compound & symmetry & system & theory & result \\
\hline
cubic AlSb & F$\bar{4}$3m, no. 216 & lattice Sb atom given an initial recoil energy, struck atom bonded to 4 Al, 14.3 eV transferred, single event, 144 atoms per cell, 0 K, initial momentum along [0.32 -0.48 1], 26° off the direction to a bonded atom, Al lying 2.4 Å downrange at a lateral offset of 1.2 Å & r2SCAN molecular dynamics & kinetic energy of the primary knock-on atom at 7.58 fs 13.61 eV; kinetic energy of the primary knock-on atom at 10 fs 13.07 eV; kinetic energy of the primary knock-on atom at 15.01 fs 11.46 eV; kinetic energy of the primary knock-on atom at 23.33 fs 8.38 eV; kinetic energy of the primary knock-on atom at 35.27 fs 5.83 eV; kinetic energy of the primary knock-on atom at 50.4 fs 4.20 eV \\
InGaAs$_2$ & - & lattice Ga atom given an initial recoil energy, CuAu-ordered ZB, knock-on atom with 4 As neighbours, 144-atom box at 0 K, near-[$\bar{1}$$\bar{1}$$\bar{1}$] recoil (≈3° off), 68° off the nearest bond, undeflected path passing 2.2 Å from the In atom 3.5 Å ahead, single 7.57 eV recoil run & r2SCAN molecular dynamics & kinetic energy of the primary knock-on atom at 5.19 fs 7.39 eV; kinetic energy of the primary knock-on atom at 7.67 fs 7.22 eV; kinetic energy of the primary knock-on atom at 12.74 fs 6.81 eV; kinetic energy of the primary knock-on atom at 17.97 fs 6.39 eV; kinetic energy of the primary knock-on atom at 26.13 fs 5.75 eV; kinetic energy of the primary knock-on atom at 40.87 fs 4.51 eV \\
AlF3 & - & recoiling F atom, α-AlF3 structure, bonded to 2 Al, 176-atom cell at 0 K, kicked along [-0.74 -0.26 1 0.58], 97° from pointing at a bonded neighbour, on a line that passes 0.1 Å from the F atom 2.9 Å ahead, one trajectory after a recoil of 24.8 eV & r2SCAN molecular dynamics & kinetic energy of the primary knock-on atom at 30.03 fs 0.08 eV; kinetic energy of the primary knock-on atom at 44.87 fs 0.11 eV; kinetic energy of the primary knock-on atom at 68.73 fs 1.07 eV; kinetic energy of the primary knock-on atom at 102.62 fs 0.25 eV; kinetic energy of the primary knock-on atom at 152.5 fs 0.12 eV; kinetic energy of the primary knock-on atom at 229.64 fs 0.06 eV \\